Simulation summary

According to LDA, a V$_{\mathrm{Se}}$[0] center (site 3 of 4) in RbTi$_{5}$Se$_{8}$ (C2/m) (28-atom cell, from the pure elements) (remark: doubtful: it includes the strain energy of another functional's geometry) has a formation energy of 3.42 eV. At the r²SCAN level, a neutral Zr vacancy (site 2 of 3) in Zr3Nb2CN4 (Cm) (30-atom cell, from the pure elements) shows a formation energy of 2.13 eV. At the r²SCAN level, a V$_{\mathrm{Al}}$[0] center in Ga$_{3}$AlAsSb$_{3}$ (P1) (32-atom cell, from the pure elements) shows a formation energy of 2.57 eV. At the PET-OMat-S (machine-learned potential) level, a B$_{\mathrm{i}}$[0] center in Sc$_{5}$RuNi$_{2}$ (I4/mcm) (32-atom cell, from the pure elements) shows a formation energy of 0.11 eV.